Calculated properties

Crystal  System  Theory  Remark  Lower estimate of log10 of the relative uptake rate, W(110) vs. Si₃N₄, at T = 150 °C  Upper bound of log_10(r_W(110)/r_Si₃N₄), r = uptake rate, at 150 °C
bare W(110) versus amorphous Si₃N₄ with 4.3 NH₂ and 4.3 NH per nm²  initial uptake of Mo(C6H6)2 after the inhibitor acetic acid (100 Pa; a full layer wherever it stays), precursor pressure at the surface 10 Pa  transition-state theory on rev-vdW-DF2//r²SCAN+rVV10 (no better than guessing on published processes)  this method missed its lab check on sticking probabilities; first steps on ideal surfaces, not a film's selectivity; one patch of a glass that a learned potential made; the limits are for a further step that takes 1 s or no time; the slab has a lower form; this approach missed its lab check on selectivity; uptake on Si3N4 is rough; uptake on W(110) is rough  -22.1  -12.2